First-principles data

| compound | symmetry | system | method | result |
|---|---|---|---|---|
| ordered V₃Sn₀.₅Ge₀.₅ | Pm3̄ | - | WC | near-Fermi-level density of states (DOS, window half-width ≈ 0.4 eV) 1.342 states/eV per atom |
| intermetallic RhNiCuGa(110) surface | F4̄3m | 6.1 Å thick | optB88-vdW | near-Fermi-level density of states (DOS, window half-width ≈ 0.2 eV) 0.920 states/eV per atom |
| manganese silicide (MnSi₂) | I4/mmm | (001) face, 3.7 Å thick | DFT (PBEsol) | average nearest-neighbour interatomic distance 2.473 Å; slab thickness between the outermost nuclei 2.461 Å; minimum atomic pair distance r_min 2.460 Å |
| Ca₄LuB₃O₁₀ | Cm | Si atom occupying a B lattice site (Si_B) (site 2 of 2), sublattice concentration 1/6 | r2SCAN+D3(BJ)-ATM | theoretical max. energy gap near E_F 3.425 eV; theoretical highest occupied to lowest unoccupied eigenvalue gap 1.284 eV |